Computed values

Formula, Symmetry, Method, Remark, Average volume per atom [Å3/atom]
Al2PtCo, P2_1, HSE06, doubtful, 13.7